Computed values

Within r²SCAN, O on C's site with added H near the interface of SiO2 on the polar faces of 4H-SiC (4.2 Å into the 4H-SiC from interface 1, the Si face, (0001), of 4H-SiC against SiO2) (remark: one site in one model; not checked against measurements) is found to have a hydrogen binding energy (> 0 if bound) relative to the interstitial 7.0 Å within 4H-SiC, E_F at the VBM of 4H-SiC of -0.34 eV, a binding energy (positive if bound) relative to interstitial H 7.0 Å into the 4H-SiC, Fermi level at mid-gap of 4H-SiC of 2.26 eV and a ΔE_b (positive if bound) with respect to H_i 7.0 Å deep in the 4H-SiC, E_F = E_CBM(4H-SiC) of 0.92 eV.